Simulation summary

crystal, system, theory, remark, enthalpy of mixing from the two-dimensional end members BiBr3 and BiCl3 of the same structure type [meV per atom]
ordered BiBr1.5Cl1.5, isolated sheet, PBEsol, doubtful: the cell and its end members may not have kept one structure, 0.922